Calculated properties

crystal; symmetry; system; functional; remark; Seebeck coefficient S at T = 600 K and doping concentration 1e+18 cm⁻³ [uV/K]; Seebeck coefficient S at T = 600 K and doping concentration 1e+19 cm⁻³ [uV/K]; Seebeck coefficient S at T = 600 K and doping concentration 1e+20 cm⁻³ [uV/K]; Seebeck coefficient S at T = 600 K and doping concentration 1e+21 cm⁻³ [uV/K]
AgCuZnGeTe4; I-4, no. 82; electron carriers; r²SCAN + SOC; The undoped crystal's own electrons and holes change the coefficient by 10 μV/K or more up to 10²⁰ per cm³ at 300 K, up to 10²⁰ at 600 K and up to 10²⁰ at 900 K, and the second set's often at heavier doping and lower temperature too. Those values hang on the overlap, and on giving electrons and holes the same relaxation time. r2SCAN can close a real gap. HSE06 gives these bands a gap of 0.19 eV; -12; -15; -45; -53
KNbS2; P63/mmc; electrons; r²SCAN + SOC; The undoped crystal's own electrons and holes change the coefficient by 10 μV/K or more up to 10¹⁸ per cm³ at 900 K, and the second set's often at heavier doping and lower temperature too. Those values hang on the gap, and on giving electrons and holes the same relaxation time. r2SCAN usually makes a gap too narrow. HSE06 gives these bands a gap of 1.29 eV; -747; -548; -350; -154
SrY2O4; Fd-3m; holes; r²SCAN + SOC; -; 799; 601; 402; 206
CaLa2S2F4; I4/mmm, no. 139; hole transport; HSE06 + SOC; -; 618; 421; 234; 106